{"compound": "β-Si3N4(0001) surface terminated with 6.0 NH2 and 6.0 NH per nm²", "system": "band of the N-H stretch of hydrogen-bonded NH bonded to two Si (the higher in wavenumber of 2 such; one mode per cell) at the reacting site after the step N-H* + Si(nPr)Cl3 → N-Si(nPr)Cl2* + HCl, 1.5 nm² per periodic cell", "method": "r2SCAN+rVV10", "remark": "such values missed their lab check in r2SCAN+rVV10; the product may have lower forms", "harm. freq. [cm⁻¹]": 3309, "harmonic frequency ω of the deuterated analog (D for H) [cm⁻¹]": 2418}
{"compound": "hydroxylated m-HfO2(-111) (2.3 terminal OH and 2.3 μ-OH per nm²)", "system": "band of the symmetric C-H stretch of CH2 bonded to C and S (one mode per cell) at the reacting site after the step OH* + EtSH → SEt* + H2O, 1.3 nm² per periodic cell", "method": "PBEsol", "remark": "such values missed their lab check in r2SCAN+rVV10; the product may have lower forms", "harm. freq. [cm⁻¹]": 2967}
{"compound": "α-cristobalite SiO2(101) surface with 4.9 single silanol groups per nm²", "system": "band of the rock of CH3 bonded to C (the lower in wavenumber of 2 such; 2 modes per cell) at the reacting site after the step O-H* + Hf(MeCp)2Me(OMe) → O-Hf(MeCp)2(OMe)* + CH4, 1.6 nm² per periodic cell", "method": "rev-vdW-DF2", "remark": "such values missed their lab check in r2SCAN+rVV10; the product may have lower forms", "intensity-weighted ⟨ν̃_harm⟩ [cm⁻¹]": 963}
{"compound": "diamond cubic Si", "space_group": "Fd-3m", "system": "C on Si's site, charge 0, Td symmetry, local vibrational mode: the only one, 3-fold degenerate", "method": "r2SCAN", "harm. freq. [cm⁻¹]": 595, "ω_harm (64-site cell, 1 k-point) [cm⁻¹]": 590, "harmonic LVM frequency (defect carbon as ¹³C instead of ¹²C) [cm⁻¹]": 577}
{"compound": "monoclinic gallium oxide", "system": "substitutional phosphorus on the gallium site, charge +2, at a 4-fold site of Ga, Cs symmetry, local vibrational mode: the 2nd highest of 4", "method": "PBEsol at r2SCAN's lattice", "remark": "its lab check passed, but had no case like this", "harm. freq. [cm⁻¹]": 944}
{"compound": "gaseous WOBr2", "system": "name: dibromooxotungsten", "method": "ωB97X-D3(BJ)", "remark": "a ground state's spin is unsure", "harmonic wavenumber of normal mode 1 of 6 in order of increasing frequency [cm⁻¹]": 68, "harmonic wavenumber of normal mode 2 of 6 in order of increasing frequency [cm⁻¹]": 93, "harmonic wavenumber of normal mode 3 of 6 in order of increasing frequency [cm⁻¹]": 176, "harmonic wavenumber of normal mode 4 of 6 in order of increasing frequency [cm⁻¹]": 265, "harmonic wavenumber of normal mode 5 of 6 in order of increasing frequency [cm⁻¹]": 310, "harmonic wavenumber of normal mode 6 of 6 in order of increasing frequency [cm⁻¹]": 1087}
{"compound": "otherwise H-passivated (110) surface of Ge", "system": "gain peak (mostly the umbrella of CH3 bonded to Si) in the infrared difference spectrum (after less before, reacting groups only, field normal to the surface, 20 cm-1 line width) of the step SiH3CH3(g) → SiH2CH3* + H* (at two bonded surface atoms (bare Ge and bare Ge)), 1.4 nm² per periodic cell", "method": "r2SCAN+rVV10", "remark": "the product may have lower forms", "harm. freq. [cm⁻¹]": 1263}
{"compound": "gaseous Co(O)H⁺", "system": "quartet, rearranged, cation of: hydridooxocobalt", "method": "ωB97X-D3(BJ)", "harmonic wavenumber of normal mode 1 of 3 in order of increasing frequency [cm⁻¹]": 646, "harmonic wavenumber of normal mode 2 of 3 in order of increasing frequency [cm⁻¹]": 785, "harmonic wavenumber of normal mode 3 of 3 in order of increasing frequency [cm⁻¹]": 3816}